First-principles data

[PET-MAD-S 1.6 (machine-learned potential)] ordered Sr0.5Ba0.5F2 [R-3m, #166]: lowest ω_opt(Γ) (< 0 if imaginary) = 81.22 1/cm, mean κ_lat (T = 300 K) = 4.175 W/m-K, in-plane (⊥ c) lattice thermal conductivity at room temperature = 4.085 W/m-K, κ_L,c(300 K) = 4.354 W/m-K, mean κ_lat of the monoisotopic crystal at room temperature = 4.181 W/m-K
[EAM (force field)] W5Mo4 [I4/mmm, #139], external pressure of 10 GPa: lowest ω_opt(Γ) (< 0 if imaginary) = 117.6 1/cm
[HSE06] MgYPd2 [P4/mmm]: lowest ω_opt(Γ) (< 0 if imaginary) = 95.07 1/cm
[GGA-PBEsol] Mg3Ir2Cu [Cmmm, #65]: lowest ω_opt(Γ) (< 0 if imaginary) = 60.58 1/cm
[PET-OMat-S (machine-learned potential)] purple plague (AuAl2), -1% isotropic strain within the (111) plane: lowest ω_opt(Γ) (< 0 if imaginary) = 210.4 1/cm
[GGA-PBEsol] LiIO3 (lithium iodate) [P63, #173], -0.8% isotropic strain within the (0001) plane: lowest ω_opt(Γ) (< 0 if imaginary) = 117.3 1/cm, mean κ_lat (T = 300 K) = 2.687 W/m-K, in-plane (⊥ c) lattice thermal conductivity at room temperature = 2.566 W/m-K, κ_L,c(300 K) = 2.928 W/m-K, mean κ_lat of the monoisotopic crystal at room temperature = 2.692 W/m-K [lab value: unstrained LiIO3 (P63): thermal conductivity = 1.27 W/(m K) (in the basal plane, 300 K); unstrained LiIO3 (α, P63): thermal conductivity = 0.65 W/(m K) (single crystal, along c)]
[PET-MAD-S 1.6 (machine-learned potential)] PdAl2 [Fm-3m, #225], +3.6% isotropic strain within the (001) plane: lowest ω_opt(Γ) (< 0 if imaginary) = 218.7 1/cm
[GGA-PBEsol] TeS [P1, #1]: lowest ω_opt(Γ) (< 0 if imaginary) = 42.97 1/cm
[r²SCAN] EuMoCoP2 [I-4m2, #119] (remark: doubtful: it relaxed to a cell whose proportions differ from the given one's by over 8%): lowest ω_opt(Γ) (< 0 if imaginary) = 82.36 1/cm
[PET-OMat-S (machine-learned potential)] ordered ZnSe0.2Te0.8 [I-4m2, #119]: lowest ω_opt(Γ) (< 0 if imaginary) = 39.81 1/cm, mean κ_lat (T = 300 K) = 8.898 W/m-K, in-plane (⊥ c) lattice thermal conductivity at room temperature = 9.927 W/m-K, mean κ_lat of the monoisotopic crystal at room temperature = 9.135 W/m-K
[GGA-PBEsol] HfRhPtAu [Pmmm, #47]: lowest ω_opt(Γ) (< 0 if imaginary) = 102.9 1/cm
[r²SCAN] Sr2NiCuSb2 [P-6m2], -2.4% biaxial strain in the (0001) plane: lowest ω_opt(Γ) (< 0 if imaginary) = 63.48 1/cm
[GGA-PBEsol] RuPt2NiAl4 [Cmmm, #65]: lowest ω_opt(Γ) (< 0 if imaginary) = 81.54 1/cm
[PET-OMAD-S (machine-learned potential)] BaSrPdGa [R3m, #160], external pressure of 4 GPa: lowest ω_opt(Γ) (< 0 if imaginary) = 65.54 1/cm
[PET-OMat-S (machine-learned potential)] Ti2W2Ru [I4/mmm, #139]: lowest ω_opt(Γ) (< 0 if imaginary) = 113.1 1/cm
[rVV10] AsSe2 [C2/m, #12]: lowest ω_opt(Γ) (< 0 if imaginary) = -69.51 1/cm
[PET-OMat-S+D3(BJ) (machine-learned potential)] ordered Mg0.4Hg0.2Zn0.4Se [R3m, #160]: lowest ω_opt(Γ) (< 0 if imaginary) = 19.52 1/cm
[GGA-PBEsol] AgBF4 (silver(I) tetrafluoroborate) [Cmcm, #63]: lowest ω_opt(Γ) (< 0 if imaginary) = 15.16 1/cm, orientationally averaged electronic relative permittivity ε_r,∞ = 2.211, mean long-wavelength refractive index = 1.487
[GGA-PBEsol] ordered In0.5Ga0.5BN2 [I-42m, #121]: lowest ω_opt(Γ) (< 0 if imaginary) = 204.8 1/cm, orientationally averaged electronic relative permittivity ε_r,∞ = 6.325, mean κ_lat (T = 300 K) = 36.33 W/m-K, in-plane (⊥ c) lattice thermal conductivity at room temperature = 36.16 W/m-K, κ_L,c(300 K) = 36.66 W/m-K, mean κ_lat of the monoisotopic crystal at room temperature = 37.02 W/m-K
[GFN1-xTB (tight binding)] ordered GaP0.75Sb0.25 [Amm2, #38], in the In4P3Sb lattice: lowest ω_opt(Γ) (< 0 if imaginary) = 53.77 1/cm
[PET-OMat-S (machine-learned potential)] MgHg3Te4 [Amm2], on the lattice of CdHg3Te4: lowest ω_opt(Γ) (< 0 if imaginary) = 18.67 1/cm
[GGA-PBEsol] ordered Mg0.75Zn0.25S0.75Se0.25 [P3m1, #156]: lowest ω_opt(Γ) (< 0 if imaginary) = 45.04 1/cm
[r²SCAN] Bi2O2Te (bismuth oxytelluride) [I4/mmm, #139]: lowest ω_opt(Γ) (< 0 if imaginary) = 20.50 1/cm
[GGA-PBEsol] Ta2Nb2CN [P3m1, #156], (11-20)-plane biaxial strain: +2%, cell clamped out of plane: lowest ω_opt(Γ) (< 0 if imaginary) = 66.06 1/cm